DFT results

Compound, Space group, Method, Remark, Result, measured
triclinic Bi7Ta3O18, #1, HSE06 hybrid DFT, -, calculated min. direct gap 3.92 eV; calculated energy gap including spin-orbit interaction 3.39 eV; density 9.18 g/cc; formation energy ΔE_cp relative to the most competing phases 4 meV per atom, Bi7Ta3O18 (phase not stated): density = 9.395 g/cm³ (from XRD lattice parameters)
Sb2Te2S, Pnma, HSE06 hybrid DFT, -, calculated min. direct gap 0.87 eV, -
monoclinic Bi4Te5S, #12, HSE06 hybrid DFT, -, calculated min. direct gap 0.71 eV, -
triclinic Sr2BiV3O11, #2, HSE06 hybrid DFT, -, calculated min. direct gap 4.08 eV; calculated energy gap including spin-orbit interaction 3.91 eV, -
4H-ZnS, #186, HSE06 hybrid DFT, -, calculated min. direct gap 3.32 eV; density 4.05 g/cc; formation energy ΔE_cp relative to the most competing phases -603 meV per atom, band gap = 3.85 eV (4H); ZnS (phase not stated): density = 4.04 g/cm³
brookite TiO2, -, HSE06 hybrid DFT, -, calculated min. direct gap 3.87 eV, "band gap = 3.2 eV (brookite, direct)"
orthorhombic Ga2SeS, #62, HSE06+D3, -, calculated min. direct gap 1.96 eV; calculated energy gap including spin-orbit interaction 1.94 eV; density 4.65 g/cc; formation energy ΔE_cp relative to the most competing phases 7 meV per atom, -
monoclinic Dy3BiO3, #12, HSE06 hybrid DFT, 4f levels left out, calculated min. direct gap 1.07 eV; calculated energy gap including spin-orbit interaction 0.64 eV, -
marcasite-type OsTe2, -, HSE06 hybrid DFT, -, calculated min. direct gap 1.58 eV; calculated energy gap including spin-orbit interaction 1.06 eV, -
monoclinic Cu3AsSe2S2, #5, HSE06 hybrid DFT, -, calculated min. direct gap 0.79 eV; density 5.06 g/cc; formation energy ΔE_cp relative to the most competing phases 5 meV per atom, -
K2Zn5As4, Cmcm, HSE06 hybrid DFT, -, calculated min. direct gap 1.40 eV; calculated energy gap including spin-orbit interaction 1.01 eV, -
rhombohedral Pb2PrSbO6, #148, HSE06 hybrid DFT, 4f levels left out, calculated min. direct gap 3.98 eV; calculated energy gap including spin-orbit interaction 3.80 eV, -